Calculated properties

We ran r2SCAN with half a core hole on an O atom (neighbours Zn at 1.83 Å (which has 3 O), In at 2.15 Å (6 O), In at 2.20 Å (6 O)) in low-density amorphous InGaZnO<sub>4</sub> (4.75 g/cm³) (defect-free, quenched sample 8, 1 eV broadening, energy scale calibrated to ZnO's measured peak) (remark: such values missed their lab check; a learned potential made the glass) and found that its onset of the O K-edge absorption (where the cross-section reaches 0.25 Mb) is 530.54 eV, its centroid of the O K-edge absorption (over 528 to 548 eV) is 538.32 eV, its peak energy of the O K-edge absorption (1st of 4 peaks) is 533.1 eV, its peak energy of the O K-edge absorption (2nd of 4 peaks) is 537.5 eV, its peak energy of the O K-edge absorption (3rd of 4 peaks) is 540.7 eV and its peak energy of the O K-edge absorption (4th of 4 peaks) is 546.5 eV.